First-principles data

Crystal; Functional; Remark; Result
Be-doped GaAs (10^15.5 cm⁻³) grown at 600 °C with an anion share of 0.5; our DFT code (r²SCAN); an upper limit; log10 of the compensating charge per cm³ 12
10^19.92 cm⁻³ Ga-doped germanium grown at a temperature of 700 °C; our DFT code (r²SCAN); an upper limit; log10 of the compensating charge per cm³ 12
SnS–10% SnSe solid solution with 10^18.55 cm⁻³ Na doping, grown at 400 °C (anion share 0.85); VASP (PBEsol); an upper limit; log10 of the compensating charge per cm³ 12
MoS2, doped with 10^20.32 cm⁻³ Nb, grown at 1100 °C with anion share 0.85; HSE06 defect energies with mass action; an upper limit; log10 of the compensating charge per cm³ 12
WS2 with 50% WSe2, doped with 10^20.66 cm⁻³ Nb, grown at 650 °C with anion share 0.3; VASP (PBEsol with hybrid band edges); an upper limit; log10 of the compensating charge per cm³ 12
Na-doped CuI (10^18 cm⁻³) grown at 250 °C with an anion share of 0.9; HSE (33% exact exchange) defect energies in mass action; an upper limit; log10 of the compensating charge per cm³ 12
As-doped WSe2 (10^20.25 cm⁻³) grown at 600 °C with an anion share of 0; VASP (PBEsol with hybrid band edges); an upper limit; log10 of the compensating charge per cm³ 12
CuBr–30% CuI solid solution with 10^16 cm⁻³ Li doping, grown at 100 °C (anion share 0.7); HSE (33% exact exchange) defect energies in mass action; an upper limit; log10 of the compensating charge per cm³ 12
Be-doped BP (10^17 cm⁻³) grown at 900 °C with an anion share of 0.5; VASP (PBEsol with hybrid band edges); an upper limit; log10 of the compensating charge per cm³ 12
GaSb, doped with 10^17.3 cm⁻³ Be, grown at 500 °C with anion share 0.7; our DFT code (r²SCAN); an upper limit; log10 of the compensating charge per cm³ 12
WS2, doped with 10^15.8 cm⁻³ Ti, grown at 1100 °C with anion share 0.7; VASP (PBEsol); an upper limit; log10 of the compensating charge per cm³ 12
10^20.4 cm⁻³ B-doped silicon grown at a temperature of 1200 °C; our DFT code (r²SCAN); an upper limit; log10 of the compensating charge per cm³ 12
Cd-doped GaSb (10^19 cm⁻³) grown at 400 °C with an anion share of 0.65; HSE (33% exact exchange) defect energies in mass action; an upper limit; log10 of the compensating charge per cm³ 12
zinc-doped GaAs with a dopant concentration of 10^16.4 cm⁻³, annealed at 400 °C after growth at 600 °C, an anion share of 0.38 and a hydrogen partial pressure of 10^−1 bar; VASP (PBEsol with hybrid band edges); an upper limit; log10 of the compensating charge per cm³ 12
beryllium-doped GaP with a dopant concentration of 10^16.4 cm⁻³, annealed at 350 °C after growth at 480 °C, an anion share of 0.8 and a hydrogen partial pressure of 10^−3.5 bar; VASP (PBEsol); an upper limit; log10 of the compensating charge per cm³ 12
zinc-doped GaP with a dopant concentration of 10^16.75 cm⁻³, annealed at 550 °C after growth at 850 °C, an anion share of 0.3 and a hydrogen partial pressure of 10^−1 bar; HSE (33% exact exchange) defect energies in mass action; an upper limit; log10 of the compensating charge per cm³ 12
Al-doped 4H-SiC (N_Al = 10^17.2 cm⁻³, T_growth = 1200 °C, anion share = 1); HSE06 defect energies in mass action; an upper limit; log10 of the compensating charge per cm³ 12
magnesium-doped GaAs with a dopant concentration of 10^16.4 cm⁻³, annealed at 400 °C after growth at 500 °C, an anion share of 0.5 and a hydrogen partial pressure of 10^−1 bar; our DFT code (r²SCAN); an upper limit; log10 of the compensating charge per cm³ 12
Nb-doped MoTe2 (10^20.6 cm⁻³) grown at 800 °C with an anion share of 0.3; our DFT code (r²SCAN); an upper limit; log10 of the compensating charge per cm³ 12
CdTe–20% ZnTe solid solution with 10^17.4 cm⁻³ As doping, grown at 520 °C (anion share 0.2); our DFT code (r²SCAN); an upper limit; log10 of the compensating charge per cm³ 12
beryllium-doped BAs with a dopant concentration of 10^18.8 cm⁻³, annealed at 575 °C after growth at 900 °C, an anion share of 0.5 and a hydrogen partial pressure of 10^−3 bar; HSE06 (33% exact exchange in cubic BN) defect energies in mass action; an upper limit; log10 of the compensating charge per cm³ 12
675 °C-annealed MoS2 with a WS2 content of 30% and niobium doping of 10^20.7 cm⁻³ (growth conditions: 800 °C, anion share 1, 10^−4 bar hydrogen); our DFT code (r²SCAN); "hydrogen from H2 or its compound with the anion, whichever gives it the lower chemical potential; an upper limit"; log10 of the compensating charge per cm³ 12
WS2–5% MoS2 solid solution with 10^20.46 cm⁻³ Nb doping, grown at 900 °C (anion share 0.85); VASP (PBEsol); an upper limit; log10 of the compensating charge per cm³ 12
CuInS2:Be ([Be] = 10^19.3 cm⁻³, growth temperature 925 °C, anion share 1, Cu share 1); VASP (PBEsol with hybrid band edges); -; "log10 of the compensating charge per cm³ 19.66; supersaturation -0.212 eV"